Simulation summary

1. CoRu3TaTi3 (P4mm, tetragonal): HSE N(E) within ~0.2 eV of E_F 0.193 states/eV per atom, spin polarization P close to the Fermi level 4.82 %, maximum local spin moment 1.868 μB
2. TiGa7 (Fm-3m), -1% biaxial strain in the (001) plane: HSEsol N(E) within ~0.2 eV of E_F 0.460 states/eV per atom, E_strain 0.859 meV/atom, average in-plane normal stress (+ tensile, − compressive) -0.838 GPa
3. La3N2Sn (I4/mmm, tetragonal): AM05 N(E) within ~0.2 eV of E_F 0.559 states/eV per atom
4. Sc3Y4 (I4/mmm, tetragonal): BEEF-vdW N(E) within ~0.2 eV of E_F 1.810 states/eV per atom